NiRh3Ge (space group Cmcm) | r2SCAN | modulus of the germanium nuclear quadrupole coupling e²Qq/h: 10.2 MHz | frequency of the uppermost Ge NQR line: 1.56 MHz
ZnAlF5 (space group Immm) | r2SCAN | modulus of the aluminum nuclear quadrupole coupling e²Qq/h: 1.15 MHz | frequency of the uppermost Al NQR line: 0.322 MHz
Ta2V3Co (space group R-3m) | r2SCAN | modulus of the vanadium nuclear quadrupole coupling e²Qq/h: 2.03 MHz | frequency of the uppermost V NQR line: 0.418 MHz | EFG tensor eigenvalue V_zz for Co: -2.20 ×10²¹ V/m² | asymmetry parameter η of the Co EFG tensor: 0.00 | modulus of the cobalt nuclear quadrupole coupling e²Qq/h: 22.4 MHz | frequency of the uppermost Co NQR line: 4.79 MHz
Ti6InSb2 (space group P-62m) | r2SCAN | modulus of the antimony nuclear quadrupole coupling e²Qq/h: 106 MHz | frequency of the uppermost Sb NQR line: 31.7 MHz
LiTl2TaS4 (space group C2) | r²SCAN+rVV10 | modulus of the tantalum nuclear quadrupole coupling e²Qq/h: 776 MHz | frequency of the uppermost Ta NQR line: 159 MHz
Sc4Ru3Cu (space group P4/mmm) | r2SCAN | modulus of the copper nuclear quadrupole coupling e²Qq/h: 1.16 MHz | frequency of the uppermost Cu NQR line: 0.582 MHz
Pd2CuAu4 (space group C2/m) | r2SCAN | modulus of the copper nuclear quadrupole coupling e²Qq/h: 4.53 MHz | frequency of the uppermost Cu NQR line: 2.28 MHz
La3Mg3TlIn2 (space group P-62m) | r2SCAN | modulus of the magnesium nuclear quadrupole coupling e²Qq/h: 2.22 MHz | frequency of the uppermost Mg NQR line: 0.651 MHz | EFG tensor eigenvalue V_zz for Tl: -0.73 ×10²¹ V/m² | asymmetry parameter η of the Tl EFG tensor: 0.00 | EFG tensor eigenvalue V_zz for In: -8.95 ×10²¹ V/m² | asymmetry parameter η of the In EFG tensor: 0.00
RbCoNbS3 (space group P21/m) | r2SCAN | modulus of the cobalt nuclear quadrupole coupling e²Qq/h: 38.0 MHz | frequency of the uppermost Co NQR line: 7.73 MHz | EFG tensor eigenvalue V_zz for Nb: -6.44 ×10²¹ V/m² | asymmetry parameter η of the Nb EFG tensor: 0.34 | modulus of the niobium nuclear quadrupole coupling e²Qq/h: 49.8 MHz | frequency of the uppermost Nb NQR line: 8.22 MHz
Cu3Ti2Nb2O12 (space group C2/m) | r²SCAN+U | modulus of the niobium nuclear quadrupole coupling e²Qq/h: 21.7 MHz | frequency of the uppermost Nb NQR line: 3.36 MHz
Na2BaPbO4 (space group I-42m) | r2SCAN | modulus of the oxygen nuclear quadrupole coupling e²Qq/h: 7.30 MHz | frequency of the uppermost O NQR line: 2.18 MHz
RbSrSnSe3 (space group Cmcm) | r²SCAN+rVV10 | modulus of the strontium nuclear quadrupole coupling e²Qq/h: 18.8 MHz | frequency of the uppermost Sr NQR line: 3.08 MHz | EFG tensor eigenvalue V_zz for Sn: 12.4 ×10²¹ V/m² | asymmetry parameter η of the Sn EFG tensor: 0.43
Ca4Bi3 (space group I-43d) | r²SCAN+rVV10 | modulus of the bismuth nuclear quadrupole coupling e²Qq/h: 119 MHz | frequency of the uppermost Bi NQR line: 19.9 MHz
Na2Pt3In (space group R-3m) | r2SCAN | modulus of the indium nuclear quadrupole coupling e²Qq/h: 406 MHz | frequency of the uppermost In NQR line: 67.7 MHz
Ca2BiRhO6 (space group P21/c) | r2SCAN | modulus of the bismuth nuclear quadrupole coupling e²Qq/h: 65.7 MHz | frequency of the uppermost Bi NQR line: 10.8 MHz | EFG tensor eigenvalue V_zz for Rh: -4.16 ×10²¹ V/m² | asymmetry parameter η of the Rh EFG tensor: 0.61
Sc2VGaC (space group P4/mmm) | r2SCAN | modulus of the vanadium nuclear quadrupole coupling e²Qq/h: 19.2 MHz | frequency of the uppermost V NQR line: 4.12 MHz | EFG tensor eigenvalue V_zz for Ga: -2.71 ×10²¹ V/m² | asymmetry parameter η of the Ga EFG tensor: 0.00 | modulus of the gallium nuclear quadrupole coupling e²Qq/h: 11.2 MHz | frequency of the uppermost Ga NQR line: 5.60 MHz
MgInGa6 (space group P4/mmm) | r2SCAN | modulus of the indium nuclear quadrupole coupling e²Qq/h: 39.6 MHz | frequency of the uppermost In NQR line: 6.59 MHz
Ca2ScPd2 (space group P4/mbm) | r2SCAN | modulus of the scandium nuclear quadrupole coupling e²Qq/h: 18.0 MHz | frequency of the uppermost Sc NQR line: 3.86 MHz | EFG tensor eigenvalue V_zz for Pd: -8.88 ×10²¹ V/m² | asymmetry parameter η of the Pd EFG tensor: 0.45 | modulus of the palladium nuclear quadrupole coupling e²Qq/h: 142 MHz | frequency of the uppermost Pd NQR line: 41.0 MHz
VNiGa (space group P-62m) | r2SCAN | modulus of the gallium nuclear quadrupole coupling e²Qq/h: 24.4 MHz | frequency of the uppermost Ga NQR line: 12.2 MHz
CeTiAsO2 (space group Cmcm) | r2SCAN | modulus of the arsenic nuclear quadrupole coupling e²Qq/h: 74.4 MHz | frequency of the uppermost As NQR line: 37.2 MHz | EFG tensor eigenvalue V_zz for O: -1.08 ×10²¹ V/m² | asymmetry parameter η of the O EFG tensor: 0.53 | modulus of the oxygen nuclear quadrupole coupling e²Qq/h: 0.670 MHz | frequency of the uppermost O NQR line: 0.191 MHz
MoCrSi4 (space group P4/mmm) | r2SCAN | modulus of the chromium nuclear quadrupole coupling e²Qq/h: 21.6 MHz | frequency of the uppermost Cr NQR line: 10.8 MHz
Mg2Cu3Ge (space group R-3m) | r2SCAN | modulus of the copper nuclear quadrupole coupling e²Qq/h: 20.0 MHz | frequency of the uppermost Cu NQR line: 10.7 MHz | EFG tensor eigenvalue V_zz for Ge: -2.85 ×10²¹ V/m² | asymmetry parameter η of the Ge EFG tensor: 0.00 | modulus of the germanium nuclear quadrupole coupling e²Qq/h: 13.5 MHz | frequency of the uppermost Ge NQR line: 2.25 MHz
CaLa2Bi2 (space group P4/mbm) | r²SCAN+rVV10 | modulus of the lanthanum nuclear quadrupole coupling e²Qq/h: 37.1 MHz | frequency of the uppermost La NQR line: 7.79 MHz | EFG tensor eigenvalue V_zz for Bi: 4.53 ×10²¹ V/m² | asymmetry parameter η of the Bi EFG tensor: 0.34 | modulus of the bismuth nuclear quadrupole coupling e²Qq/h: 46.2 MHz | frequency of the uppermost Bi NQR line: 7.62 MHz
TaCoP2 (space group Pnma) | r2SCAN | modulus of the cobalt nuclear quadrupole coupling e²Qq/h: 17.2 MHz | frequency of the uppermost Co NQR line: 3.68 MHz
V2RuRh3 (space group P2/m) | r2SCAN | modulus of the ruthenium nuclear quadrupole coupling e²Qq/h: 35.1 MHz | frequency of the uppermost Ru NQR line: 10.0 MHz
FrRbNaSb (space group P-3m1) | r²SCAN+rVV10 | modulus of the antimony nuclear quadrupole coupling e²Qq/h: 4.70 MHz | frequency of the uppermost Sb NQR line: 1.41 MHz
LiBa2GaS4 (space group P21/m) | r²SCAN+rVV10 | modulus of the gallium nuclear quadrupole coupling e²Qq/h: 5.21 MHz | frequency of the uppermost Ga NQR line: 2.75 MHz
Ba2SrAu (space group Pnna) | r2SCAN | modulus of the strontium nuclear quadrupole coupling e²Qq/h: 40.7 MHz | frequency of the uppermost Sr NQR line: 6.76 MHz
HfSb (space group P63/mmc) | r2SCAN | modulus of the antimony nuclear quadrupole coupling e²Qq/h: 25.6 MHz | frequency of the uppermost Sb NQR line: 7.67 MHz
SrZn2 (space group Imma) | r2SCAN | modulus of the zinc nuclear quadrupole coupling e²Qq/h: 5.51 MHz | frequency of the uppermost Zn NQR line: 1.53 MHz
BaNi3Cu2 (space group P6/mmm) | r2SCAN | modulus of the nickel nuclear quadrupole coupling e²Qq/h: 10.2 MHz | frequency of the uppermost Ni NQR line: 5.50 MHz | EFG tensor eigenvalue V_zz for Cu: -6.38 ×10²¹ V/m² | asymmetry parameter η of the Cu EFG tensor: 0.00 | modulus of the copper nuclear quadrupole coupling e²Qq/h: 33.9 MHz | frequency of the uppermost Cu NQR line: 17.0 MHz
RbBa2(N3)5 (space group P2/c) | r2SCAN | modulus of the barium nuclear quadrupole coupling e²Qq/h: 18.4 MHz | frequency of the uppermost Ba NQR line: 10.6 MHz